First-principles data

1. amorphous InGaZnO4 of low density (5.24 g/cm³), Ga atom (bonded to 4 O; 3.79 Å from the defect) at an O vacancy holding two H (charge +2; as one H on metal and a hydroxyl; the missing O was bonded to 2 Ga and 1 Zn; nearest metals Ga at 1.9 Å, Ga at 1.9 Å, Zn at 2.6 Å, In at 3.6 Å and Ga at 3.8 Å): r²SCAN (remark: not checked against measurements; a learned potential made the glass; without the cell's charged background, about 0.2 eV higher per unit of positive charge; with the core hole its sign may differ) Ga 1s BE shift (initial state only) vs. mean Ga BE of the defect-free film 0.29 eV, initial-state chemical shift of the Ga 1s XPS binding energy from the same atom's defect-free value 0.04 eV